Computed values

When Zn_Pd in cubic Pd₂P (Fm-3m, No. 225) (1 in 16) is calculated with r2SCAN (remark: doubtful), the substitution energy E_sub is 0.5 eV.
When N_Se in stannite-type copper cadmium tin selenide (1 in 16) is calculated with LDA (remark: doubtful: it includes the strain energy of another functional's geometry), the substitution energy E_sub is 1.4 eV.
When Ca_Na (6-fold site) in monoclinic Fr₂Na₃I₅ (C2/m, No. 12) (1 in 9) is calculated with r2SCAN (remark: doubtful), the substitution energy E_sub is 1.0 eV.
When Ru_Ni in CuAl2-type Ta₂Ni (1 in 8) is calculated with PET-OMat-S (machine-learned potential), the substitution energy E_sub is 0.3 eV.
We ran AM05 on Ir_Mo in D019 MoCo₃ (1 in 6) (remark: doubtful: it includes the strain energy of another functional's geometry) and found that its substitution energy E_sub is 0.9 eV.
We ran rev-vdW-DF2 on Ge_B in monoclinic LiSrBO₃ (P2₁/c, No. 14) (1 in 4) (remark: doubtful: it includes the strain energy of another functional's geometry) and found that its substitution energy E_sub is 4.6 eV.
When Lu substituting for Y (17-fold site) in Y3Ag3Ga8 (C2/m) (1 in 6) is calculated with HSE06, the substitution energy E_sub is 0.4 eV.
We ran HSE06 on Ge substituting for Si (3-fold site) in Hf3Ni2Si4 (C2/m) (1 in 12) and found that its substitution energy E_sub is 0.6 eV.
We ran LDA on I_Se (3-fold site) in monoclinic Ga₅P₃Se₃ (Pm, No. 6) (1 in 9) (remark: doubtful: it includes the strain energy of another functional's geometry) and found that its substitution energy E_sub is 1.2 eV.
We ran r²SCAN+D3(BJ) on Sn_Ge in monoclinic Ba₂GeP₂ (P2₁/c, No. 14) (1 in 8) (remark: doubtful: it includes the strain energy of another functional's geometry) and found that its substitution energy E_sub is 0.3 eV.
When S_Br in cubic Fr₂LaAgBr₆ (Fm-3m, No. 225) (1 in 18) is calculated with r2SCAN, the substitution energy E_sub is 2.6 eV.
When Zr_Hf in monoclinic HfMn₂Ga₅ (C2/m, No. 12) (1 in 4) is calculated with HSE06 (remark: doubtful: it includes the strain energy of another functional's geometry), the substitution energy E_sub is -0.5 eV.
We ran PBEsol on Pd_Ir in cubic ZrIr₂Zn (Fm-3m, No. 225) (1 in 16) and found that its substitution energy E_sub is 0.0 eV.
When Tl_In in tetragonal La₂Ir₄InGa₃ (P-4m2, No. 115) (1 in 4) is calculated with MACE-MPA-0 (machine-learned potential), the substitution energy E_sub is 0.9 eV.
We ran AM05 on Cd_Au in orthorhombic Rh₃AuZn₄ (Pmmm, No. 47) (1 in 4) (remark: doubtful: it includes the strain energy of another functional's geometry) and found that its substitution energy E_sub is 0.6 eV.
We ran r2SCAN on Ga_Sn in cubic WSnO₄ (1 in 4) and found that its substitution energy E_sub is 0.9 eV.